[DFT-HSE06] FeNiZn2 (P4/mmm, #123): volume = 13 Å^3/atom
[BLYP] NaHf2N3 (P-3m1, #164), +1% biaxial strain in the (0001) plane, other dimensions held: theoretical bandgap = 2.1 eV
[MACE-MPA-0 (machine-learned potential)] ScSi2 (P6/mmm), on the lattice of YSi2: wavenumber of the lowest-lying optical phonon at the Brillouin zone centre (negative if imaginary) = -35.72 cm⁻¹
[rev-vdW-DF2] MoN (P6_3/mmc, #194): density of states within about 0.2 eV of the Fermi energy = 0.387 states/eV per atom
[r2SCAN+D4] SrCd2O3 (Immm, #71), on the lattice of SrZn2O3 (remark: without LO-TO splitting): highest optical phonon frequency at Γ = 801 cm⁻¹
[DFT-PBEsol] MoWFe8 (Cmmm) (remark: doubtful: it relaxed to a cell whose proportions differ from the given one's by over 8%): volume = 12 Å^3/atom
[r2SCAN+D4] BiAlF6 (R-3, #148) (remark: doubtful: it includes the strain energy of another functional's geometry): enthalpy of formation = -3.2 eV/atom
[DFT-r2SCAN] LaPtAlSi2 (I4mm, #107): cell length a = 4.379 Å, lattice parameter c = 9.944 Å, mass density = 7.265 g/cc, mean nearest-neighbour distance = 2.609 Å
[PET-OMat-S (machine-learned potential)] La2NiZnC (P4/mmm, #123): volume = 21 Å^3/atom
[AM05] Be5Pt (F-43m, #216), -2.4% biaxial strain in the (001) plane: elastic strain energy = 15.20 meV/atom, average in-plane stress (tensile positive) = -12.11 GPa
[DFT-PBEsol] CsSbCl6 (R-3, #148): volume = 30 Å^3/atom
[optB88-vdW] Ni2PtAg3Bi6 (R-3, #148), +0.5% biaxial strain in the (0001) plane: density of states within about 0.4 eV of the Fermi energy = 0.410 states/eV per atom